We ran mBEEF on tetragonal Ti₂Cu₃ [I4/mmm, #139] and found that its density of states within about 0.2 eV of the Fermi level is 0.548 states/eV per atom, its spin polarisation near the Fermi level is -18.32 % and its largest spin moment on one atom is 0.479 μB.
When orthorhombic PtSn₄ [Ccce, #68] (+1.5% shear strain between [010] and [001]) is calculated with HSE, the density of states within about 0.2 eV of the Fermi level is 0.237 states/eV per atom, the energy relative to the unstrained cell is 0.519 meV/atom and the shear stress is 0.432 GPa.
When cubic NbIr₂Al [Fm3̄m, #225] is calculated with SOGGA, the density of states within about 0.2 eV of the Fermi level is 1.435 states/eV per atom and the mean Fermi velocity is 2.301 10⁵ m/s.
We ran mBEEF on orthorhombic NbMo₃ [Immm, #71] and found that its density of states within about 0.2 eV of the Fermi level is 0.501 states/eV per atom and its mean Fermi velocity is 7.736 10⁵ m/s.
We ran HSE on cubic GdAu₂Pb [Fm3̄m, #225] and found that its density of states within about 0.2 eV of the Fermi level is 0.327 states/eV per atom, its spin polarisation near the Fermi level is 1.28 %, its shear modulus (Hill average) is 18.32 GPa, its Young's modulus (Hill average) is 51.30 GPa, its elastic constant C11 is 91.83 GPa and its elastic constant C12 is 82.32 GPa.
We ran optB88-vdW on tetragonal HfPd [P4/nmm, #129] (+1.5% biaxial strain in the (110) plane) and found that its density of states within about 0.2 eV of the Fermi level is 0.869 states/eV per atom.
When tetragonal Ba₂Au₅BiSb₂ [P4̄m2, #115] is calculated with r²SCAN, the density of states within about 0.2 eV of the Fermi level is 0.379 states/eV per atom.
We ran DFT-LDA on hexagonal ZrTaSi [P6̄2m, #189] and found that its density of states within about 0.2 eV of the Fermi level is 0.937 states/eV per atom.
We ran optB88-vdW on Mn2CrGeS6 [R3] (+3% uniaxial strain along [0001]) and found that its density of states within about 0.2 eV of the Fermi level is 0.485 states/eV per atom, its spin polarisation near the Fermi level is -86.42 % and its largest spin moment on one atom is 2.554 μB.
We ran AM05 on orthorhombic Hf₃Nb₃Pt₂ [Pmm2, #25] (-1.5% uniaxial strain along [010]) and found that its density of states within about 0.2 eV of the Fermi level is 0.654 states/eV per atom.
We ran GGA-PBEsol on L12 Ni3Fe [Pm-3m] and found that its density of states within about 0.2 eV of the Fermi level is 0.731 states/eV per atom, its mean Fermi velocity is 3.262 10⁵ m/s, its spin polarisation near the Fermi level is -59.26 % and its largest spin moment on one atom is 2.832 μB. Experimentally, it has an ordered moment of 3.1 μB (single crystal, for Fe, 300 K, atomically ordered, neutron scattering).
When V2GaC [P63/mmc] (+1% uniaxial strain along [1-100], other dimensions held) is calculated with GGA-PBEsol, the density of states within about 0.2 eV of the Fermi level is 0.563 states/eV per atom, the energy relative to the unstrained cell is 1.245 meV/atom and the uniaxial stress, positive in tension is 3.502 GPa.
We ran r²SCAN on tetragonal Nb₅Te₄ [I4/m, #87] (+3% uniaxial strain along [001], other dimensions held) (remark: doubtful: the average over energy may be far from the value at the Fermi level itself, and can even change the other way) and found that its density of states within about 0.2 eV of the Fermi level is 0.612 states/eV per atom.
When rhombohedral TaS₂ [R3̄m, #166] (-1% uniaxial strain along [11-20]) is calculated with r2SCAN+rVV10, the density of states within about 0.2 eV of the Fermi level is 0.488 states/eV per atom and the mean Fermi velocity is 5.430 10⁵ m/s.
When monoclinic NiAgCu₂ [P2/m, #10] (+2% biaxial strain in the (100) plane) is calculated with SOGGA, the density of states within about 0.2 eV of the Fermi level is 0.506 states/eV per atom, the mean Fermi velocity is 5.108 10⁵ m/s, the energy relative to the unstrained cell is 8.477 meV/atom and the mean in-plane stress, positive in tension is 5.527 GPa.
When monoclinic Pt₂CuAgGa₄ [Pm, #6] is calculated with HSE, the density of states within about 0.2 eV of the Fermi level is 0.202 states/eV per atom.